Computed values

Compound	Space group	System	Method	Result
Al5N3As2	Cm	-	MACE-MPA-0 (machine-learned potential)	incompressibility 130 GPa
C12H36Cl12O6S6Tc3	P-1	at p = 3 GPa	rVV10	mean atomic volume 11.4 A^3/atom